formula; system; method; remark; segregation energy relative to a substitutional site in bulk Ru (negative = favorable segregation) [eV]
Mn at the (101̄1)[12̄10] symmetric tilt grain boundary of hcp Ru; substitutional at a Ru site 1.9 Å from the GB plane, one solute per 0.66 nm²; DFT (r2SCAN); this method missed its lab check; -0.08